Q: What does r2SCAN give for the (001) surface of Y2RhSi [Amm2]?
A: The specific surface energy is 0.97 J/m².

Task: estimate the r2SCAN result for orthorhombic Sr5Ag2O8 (110) [Immm].
Answer: specific surface energy 1.03 J/m²

Task: estimate the r2SCAN result for rhombohedral Ba3CaSi8 (11-23) [R32].
Answer: specific surface energy 0.78 J/m²

Q: What does r²SCAN+rVV10 give for monoclinic La6FeTl2 (001) [C2/m] (no spin)?
A: The specific surface energy is 0.75 J/m².